r2SCAN+rVV10 predicts that Ba3SiS5 [Pnma] has a formation enthalpy of -2.1 eV atom⁻¹.

HSE06 predicts that TiTaN$_{3}$ [P2$_{1}$/c] has a net spin moment of 0.0 Bohr magnetons per atom.

r2SCAN+rVV10 gives TiIn [P4/mmm] an elastic shear modulus of 62 GPa and an E-modulus of 153 GPa.

r2SCAN+D4 predicts that PSe [Pbcn] has a formation enthalpy of 0.0 eV atom⁻¹.

r2SCAN+U gives BiFe(BO$_{3}$)$_{2}$ [R$\bar{3}$] a K$_{0}$ of 159 GPa.

r²SCAN gives the (0001) surface of LaMoGe3 [P63/mmc] a workfunction of 3.7 eV.

HSE06 predicts that In3AsO7 [Cmcm] has a computed direct gap E$_{g}$^dir of 2.83 eV and a computed band gap with SOC of 2.57 eV.

r²SCAN gives Cr$_{5}$Si [Cmmm] a net spin moment of 0.0 Bohr magnetons per atom.

r²SCAN gives Nd$_{3}$CuGe$_{3}$ [C2/m] (remark: 4f moments left out) a net spin moment of 0.0 Bohr magnetons per atom.

r²SCAN predicts that interstitial Cl in Hf5ZrN5 [C2/m] (remark: with one N atom pushed out of its site, with the framework broken) has a single-atom chlorine binding energy in the host of -1.20 eV.

r²SCAN gives WC-type RuB(21$\bar{3}$1) surface an E$_{surf}$ of 3.0 J m-2.

the study of a defect (r2SCAN, against HSE06's band edges) gives interstitial Mg in Sr6Si2O [P21/c] a defect formation energy (DFE) with E$_{F}$ at the center of the band gap, under defect-favoring growth conditions of 1.85 eV and a midgap interstitial formation energy E$_{form}$ relative to the elemental phase of 1.68 eV.

r2SCAN+rVV10 gives Cu$_{2}$CdSiTeS$_{3}$ [Cm] an energy cost of the most favourable interchange of two atoms of different species of 0.39 eV.

r²SCAN predicts that BaPO$_{3}$F [P2$_{1}$/c] has a K$_{0}$ of 54 GPa.

r²SCAN predicts that Ca$_{2}$Zr$_{7}$O$_{16}$ [R$\bar{3}$] has a calculated density of 5.21 g/cm³, an energy relative to the most stable decomposition products of -4 meV atom⁻¹ and an energy of cohesion of 7.26 eV atom⁻¹.

r2SCAN+rVV10 gives Sc4AlN3 [P63/mmc] a V/N of 14 Å3/atom.